DFT results

| Formula | Symmetry | System | Theory | Remark | Result |
|---|---|---|---|---|---|
| wurtzite AlN | P63mc | Sc on Al's site next to a vacancy of N, charge 0, spin 1/2, about Cs symmetry | r²SCAN on HSE06 geometries | - | sum of Al atomic spin populations 0.43 electrons; sum of N atomic spin populations 0.21 electrons; sum of Sc atomic spin populations 0.36 electrons |
| (2×2)-O_fcc/Ir(111) at θ_O = 0.25 | - | O atom (bonded to C; one of 2 alike) of intact adsorbed Co(CO)3(NO), θ = 0.98 nm⁻² | PBEsol ΔSCF on r²SCAN+rVV10 geometries | its lab check passed, but had no case like this; partly dissociated, with a bond stretched by over 18%; at best metastable, as a reacted form is lower | O 1s core-level binding energy relative to E_F (calibrated against one experimental peak) 532.53 eV |
| zirconium diboride | P6/mmm | Ga solute, chemical potentials bounded by the elemental phases or spontaneous vacancy formation, competing compounds not considered | PBEsol on r²SCAN geometries | not checked against measurements; may not be converged with the cell's size; this route is in doubt | activation energy for interstitial diffusion at equilibrium under Zr-rich conditions, referenced to the most stable site 11.09 eV; activation energy for interstitial diffusion at equilibrium under B-rich conditions, referenced to the most stable site 10.40 eV |
| Langmuir–Hinshelwood step Rh(CH₂CHCH₂)(CO)₂* + H* → Rh(CO)₂* + CH₃CHCH₂* on the (111) surface of Rh precovered with 9.9 H per nm² | - | supercell area of 1.01 nm² | rev-vdW-DF2 | this method missed its lab check on clean surfaces' barriers; the saddle has no imaginary mode on a rigid slab; the barrier may be too low, as DFT didn't follow the whole path; DFT didn't follow the whole path; the saddle is mainly another motion than the bond's breaking | E_act vs. separately adsorbed reactants 1.53 eV |
| decomposition of HI* to H* and I* on the (101̄2) surface of TaSi₂, Si-terminated and precovered with 6.5 I per nm² | - | supercell area of 1.53 nm² | harmonic transition-state theory on rev-vdW-DF2 | this method missed its lab check on clean surfaces' barriers; the barrier may be too high, as the path starts above the reactants' lowest state; the layer rearranges into a higher form than its reference, and a lower one may exist; the search may have missed a lower arrangement of the layer | log₁₀ of the reaction probability per gas-surface collision at 300 °C, without blocking by the layer -8.8 |
| In-Ga-Zn oxide (amorphous, 10:1:1 metal atomic ratio) | - | O atom (of those within 4 Å) whose 1s level changes most at an O vacancy holding one H (charge -1; with two electrons trapped on metals) | HSE06 on r²SCAN geometries | such values missed their lab check; a learned potential made the glass; most sites may ionize in a larger cell; some sites aren't minima in HSE06; some sites include a lasting rearrangement of the glass; most sites are probably less stable than at charge +1 | magnitude of the ¹⁷O quadrupole coupling constant C_Q (e²qQ/h), mean of 4 sites bonded to 3 In 4.82 MHz; site-averaged magnitude of C_Q for ¹⁷O coordinated to 3 In and 1 Zn (3 sites) 2.25 MHz; magnitude of the ¹⁷O quadrupole coupling constant C_Q (e²qQ/h), mean of 3 sites bonded to 4 In 2.76 MHz |
| gallium arsenide | F4̄3m | F_i at the As-terminated core of the 90° Shockley partial, Burgers vector 1/6⟨112⟩, line along ⟨110⟩, glide plane (111), core structure: glide set, with the double-period reconstruction, one defect per 16.0 Å of line | HSE06 on r²SCAN geometries | not checked against measurements | stable q (core site, E_F − E_V = E_g/2) -1 e; most stable charge state in the bulk with the Fermi level at mid-gap -1 e; ε(+1/-1) − E_VBM in the bulk 0.23 eV |
| β-phase Si₃N₄(0001) with F at 6.0 per nm² and NH at 6.0 per nm² | - | recoil ejection of NH from the surface, kick 25° from the outward normal at a random open azimuth to the group NH as a whole, which has 2 N-Si bonds to the surface and whose N lies 1.32 Å below the highest atom, 1.50 nm² cell at 0 K, one trajectory after a recoil of 11.47 eV | r²SCAN molecular dynamics | - | Δz(NH, t = 5.43 fs) 0.57 Å; Δz(NH, t = 11.43 fs) 1.03 Å; Δz(NH, t = 20.79 fs) 1.54 Å; Δz(NH, t = 32.24 fs) 2.03 Å; Δz(NH, t = 42.5 fs) 2.50 Å; Δz(NH, t = 53.44 fs) 3.03 Å |